Calculated properties

crystal & symmetry & theory & remark & magnetic moment per atom [μB/atom] \\
\hline
ordered Cd$_{0.8}$Zn$_{0.2}$S & #160 & r2SCAN & - & 0.0 \\
LiY & #63 & r2SCAN & the magnetic order is undecided & 0.3 \\
Sr$_2$MoO$_4$ & #139 & HSE06 & - & 0.0 \\
GeRuO$_4$ & #14 & r2SCAN+U & - & 0.0 \\
Cu$_2$O(SeO$_4$) & #15 & r2SCAN+U & - & 0.0 \\
Cu$_3$NiO$_6$ & #146 & HSE06 & - & 0.1 \\
Co8Ga & I4/mmm & r2SCAN & - & 1.6 \\
Cs$_2$SrSnI$_6$ & #14 & r2SCAN+rVV10 & - & 0.0 \\
FrFe$_2$Cl$_7$ & #2 & r2SCAN+U & - & 0.0 \\
Ag$_3$AlP$_2$ & #4 & r2SCAN+rVV10 & - & 0.0 \\
Ni2MnFeH2Te2O12 & P21 & r2SCAN+U & - & 0.0 \\
RbSc$_3$In$_3$(NO$_2$)F$_{20}$ & #6 & r2SCAN & - & 0.0 \\